Compound & Space group & Functional & Result \\
\hline
GdCuZn & Pnma, #62 & DFT (PBE) & shear modulus 20.5 GPa; Young's modulus 56 GPa \\
Mn2VO4 & C2/m, #12 & DFT (r2SCAN) & volume 10.9 Å³/atom \\
La2GeI2 & R-3m, #166 & DFT (r2SCAN) & net moment 0.00 μB/atom \\
Y4Co4Ga & C2/m, #12 & DFT (r2SCAN) & density 6.21 g/cm³; energy above competing phases 56 meV/atom; cohesive energy 4.47 eV/atom; states at Fermi level 0.60 per eV per atom \\